DFT results

surface-hydroxylated m-HfO2(-111) (2.3 OH_t and 2.3 OH_br per nm²), C atom (in C3H8HfN; bonded to 2 H, N and C) of the adsorbed product of the step O-H* + (O)2Hf(NEtMe)2* → (O)3Hf(NEtMe)* + HNEtMe (earlier: Hf(NEtMe)4 binds at O-H and loses NEtMe as HNEtMe, then the grafted group loses NEtMe as HNEtMe to another O-H), coverage 0.76 per nm²
functional: PBEsol ΔSCF on r2SCAN+rVV10 geometries
remark: its lab check passed, but had no case like this; the product may have lower forms
core-level C 1s binding energy (from the vacuum level of the adsorbate-free surface, calibrated to one measured line): 290.80 eV

α-cristobalite SiO2(101) with 4.9 single silanols per nm², C atom (in C9H17HfN2O3; bonded to H, 2 C and Hf) of the adsorbed product of the step O-Hf(C5H5)(NMe2)2* + O3 → O-Hf(NMe2)2(C5H5O3)* (earlier: HfCp(NMe2)3 binds at O-H and loses NMe2 as HNMe2), coverage 0.61 per nm²
functional: r2SCAN ΔSCF on r2SCAN+rVV10 geometries
remark: its lab check passed, but had no case like this; the product may have lower forms
core-level C 1s binding energy (from the vacuum level of the adsorbate-free surface, calibrated to one measured line): 289.00 eV

bare Si(100), with buckled dimers (p(2×2)), C atom (bonded to 3 H and C) of intact adsorbed EtCOOH, coverage 0.85 per nm²
functional: HSE06 ΔSCF on r2SCAN+rVV10 geometries
core-level C 1s binding energy (from the vacuum level of the adsorbate-free surface, calibrated to one measured line): 289.58 eV

bare (0001) surface of α-Al2O3, C atom (bonded to N and 2 C; C-N 1.35 Å, C-C 1.40 to 1.41 Å) of intact adsorbed benzotriazole, coverage 0.73 per nm²
functional: PBEsol ΔSCF on r2SCAN+rVV10 geometries
remark: its lab check passed, but had no case like this
core-level C 1s binding energy (from the vacuum level of the adsorbate-free surface, calibrated to one measured line): 291.36 eV